Formula	Symmetry	Case	Functional	Remark	Electron affinity (EA) [eV]	experiment
LiI	-	(110)-oriented film, about 10 Å thick	LDA	-	2.41	-
NbN(110) surface	#109	7.1 Å film	LAK	-	2.59	-
2H-AlP(10-10) surface	-	6.7 Å film	AM05	-	3.85	-
wurtzite GaSb	P63mc	(11-20) surface, 6.4 Å film	PBE+D3	-	4.37	GaSb (cubic, F-43m): electron affinity 4.06 eV (300 K)
CdTeMoO<sub>6</sub>	#113	2D sheet, 2 layers	HSE06@PBE	-	4.33	-
BiNbS<sub>2</sub>Se<sub>2</sub>	#6	2D sheet, 2 layers	PBE+D3(BJ)	doubtful	5.32	-
Ti<sub>2</sub>N<sub>2</sub>O(110) surface	#36	15.4 Å film	PBEsol	-	2.59	-
HfTiO<sub>4</sub>(110) surface	#12	7.2 Å film	PBE+U	-	3.43	-